At the BEEF-vdW level, ScRhAu2 [P4/mmm] shows a formation energy from the elements of -0.6 eV per atom.